Compound  Space group  Functional  V/N [Å3/atom]
Hf2GaBi3  P-4m2, tetragonal  HSE06 hybrid DFT  24.0
Cs3TeH  Pm-3m, cubic  DFT-LDA  36.5